triclinic chromium tungsten boride Cr3W3B8 in P-1, triclinic by rev-vdW-DF2 → density of states within about 0.4 eV of the Fermi level 0.545 states/eV per atom, spin polarisation near the Fermi level 1.59 %, largest spin moment on one atom 0.356 μB
rhombohedral titanium gallium carbide Ti5Ga2C3 in R-3m, rhombohedral, zinc substitutional on gallium (Zn_Ga), sublattice concentration 1/8 by DFT-PBEsol → density of states within about 0.4 eV of the Fermi level 0.385 states/eV per atom
tetragonal tantalum gallium silicide Ta5GaSi2 in I4/mcm, tetragonal, neutral tantalum monovacancy (V_Ta) (4-fold site), simulation box of 32 atoms by optB88-vdW → density of states within about 0.4 eV of the Fermi level 0.417 states/eV per atom
ZrIrAs in P31m, neutral As-on-Ir antisite, 27-atom cell by DFT-PBEsol → density of states within about 0.4 eV of the Fermi level 0.540 states/eV per atom
orthorhombic Nb-Ru-Co-Ag compound NbRuCoAg in Pmmm, orthorhombic, platinum substitutional on ruthenium (Pt_Ru), with 25% platinum by DFT-HSE06 → density of states within about 0.4 eV of the Fermi level 0.451 states/eV per atom, spin polarisation near the Fermi level 19.50 %, net spin moment of the cell 6.074 μB, largest spin moment on one atom 1.978 μB
rhombohedral V-Mo compound VMo6 in R-3m, rhombohedral, neutral molybdenum monovacancy (v_Mo) (next to 5 Mo and 3 V), simulation box of 28 atoms by HSE12s → density of states within about 0.4 eV of the Fermi level 0.501 states/eV per atom
YRhAuAg in Pmmm, neutral Rh vacancy, 32-atom cell by DFT-PBEsol → density of states within about 0.4 eV of the Fermi level 0.318 states/eV per atom
Sr2Ni4SnAs3 in P-4m2 by DFT-r2SCAN → density of states within about 0.4 eV of the Fermi level 0.609 states/eV per atom